Calculated properties

According to AM05, monoclinic BiIn4La3O12 [Pm, #6] (remark: doubtful: it includes the strain energy of another functional's geometry) has an energy of mixing from LaInO3 and BiInO3 in the Pnma structure of 1.682 meV/atom.